{"compound": "zinc and zirconium co-doped AlN, rocksalt phase, at 25% and 25% of the cation sites, respectively", "system": "relaxed lattice parameters and positions (zero stress), one Al24Zn12Zr12N48 SQS, no configurational averaging", "method": "DFT-PBEsol", "remark": "the same calculation in r2SCAN+rVV10 missed its lab check", "energy relative to the wurtzite phase [meV per formula unit]": 151.6}
{"compound": "halite-type AlN with gallium replacing 8.33% of the host cations", "system": "relaxed lattice parameters and positions (zero stress), one Al44Ga4N48 SQS, no configurational averaging", "method": "r2SCAN+rVV10", "remark": "this method missed its lab check", "energy relative to the wurtzite phase [meV per formula unit]": 365.3}